formula & method & energy from the start [eV] \\
\hline
Si: silicon with 2 C and 1 O added, and 2 Si removed, structure a6b3d6 & PBEsol & -1.64 \\